DFT results

α-cristobalite SiO2(101) with 4.9 Si-CH3 per nm², C atom (in CO; bonded to O, and to C and Si of the surface) of reacted CO (turned into C2H3O (with CH3 from the slab, on Si)), coverage 0.61 per nm²
functional: r²SCAN+rVV10
remark: other products may be lower
bond length C-O: 1.22 Å
bond length C-C (to the surface): 1.51 Å
bond length C-Si (to the surface): 1.91 Å
height above the adsorbate-free surface's top heavy atom: -0.4 Å

W(110) (clean surface), C atom (in C5O5W; bonded to O and W, and to 3 W of the surface; one of 2 alike) of the adsorbed product of the step W(CO)6 → W(CO)5* + CO*, coverage = 0.88/nm2
functional: r²SCAN+rVV10
remark: the product may have lower forms
bond length C-O: 1.39 Å
bond length C-W: 2.22 Å
shortest bond length C-W (to the surface): 2.10 Å
longest bond length C-W (to the surface): 2.28 Å
height above the adsorbate-free surface's top heavy atom: 1.4 Å

m-HfO2, Ca–C defect pair (Ca_Hf–C_O), defect charge -1, O site with CN = 3, C1 point symmetry
functional: PBEsol at r²SCAN's lattice
bond length C-O (at the defect): 1.453 Å